DFT results

When CdNiSn2N4 [I-4] (1 + 1 superlattice) is calculated with DFT (PBEsol), the reflectance (589 nm) is 26.67 %, the refractive index n (λ = 589 nm) is 2.768, the absorption index k at 589 nm is 0.950, the refractive index n (λ = 193 nm) is 2.001 and the absorption index k at 193 nm is 1.262.